Computed values

- TlLaBr in P-3m1, no. 164: r2SCAN+rVV10 volume 33.1 Å³/atom
- AgAu2 in I4_1/amd, no. 141: r2SCAN states at Fermi level with spin-orbit coupling 0.28 per eV per atom
- La6CmO12 in R-3: r2SCAN sizes of spin moments (with spin-orbit coupling, Cm) 4.35 μB, net spin moment (with spin-orbit coupling) 3.88 μB per formula unit
- C9H7NS2 in P2_1/c, no. 14: r2SCAN+rVV10 mean Bader charge (C) 0.01 e, mean Bader charge (H) 0.13 e, mean Bader charge (N) -1.32 e, mean Bader charge (S) 0.15 e
- AuScTe2 in Amm2, no. 38: r2SCAN+rVV10 mean interband ε2 from 800 to 2500 nm 5.8
- NiSeO4·H2O in C2/c, no. 15: r2SCAN+U mean Bader charge (Ni) 1.43 e, mean Bader charge (H) 0.65 e, mean Bader charge (Se) 3.00 e, mean Bader charge (O) -1.15 e
- ZrTi2Ni2 in P4/mbm, no. 127: r2SCAN permittivity at 633 nm (ε1) -4.1, permittivity at 633 nm (ε2) 22
- TaCo2B2 in I4/mmm, no. 139: r2SCAN elastic constant (C11) 520 GPa, elastic constant (C12) 230 GPa, elastic constant (C13) 193 GPa, elastic constant (C33) 569 GPa, elastic constant (C44) 221 GPa, elastic constant (C66) 257 GPa
- Na2NpF6 in P321, no. 150: r2SCAN+U nearest neighbours (Np–F) 2.23 Å, nearest neighbours (Na–F) 2.27 Å
- MoIr3 in P63/mmc: r2SCAN elastic constant (C11) 654 GPa, elastic constant (C12) 217 GPa, elastic constant (C13) 212 GPa, elastic constant (C33) 710 GPa, elastic constant (C44) 173 GPa
- MgFeRh4Ga2 in P4/mmm, no. 123: r2SCAN reflectance (450 nm) 54 %, reflectance (550 nm) 54 %, reflectance (633 nm) 53 %, reflectance (650 nm) 53 %
- NpZr2F11 in Ibam, no. 72, Np-237 Moessbauer spectrometry: r2SCAN isomer shift against NpAl2 (Np) 38 mm/s